DFT results

Hf3V4O16 (P-1) / r2SCAN+U / theoretical density 6.50 g cm⁻³ / E_compound − E_competing phases 52 meV atom⁻¹
InTa3Se2 (P4/mmm) / GGA-PBEsol / theoretical density 11.56 g cm⁻³ / E_compound − E_competing phases 74 meV atom⁻¹ / density of states at the Fermi level 0.58 per eV per atom